r2SCANh predicts that monoclinic SrC2N4H2 [C2/c] has a volume of 12 Å³/atom. DFT (r2SCAN) gives trigonal KPrMgCdS4 [P3m1] a volume of 26 Å³/atom.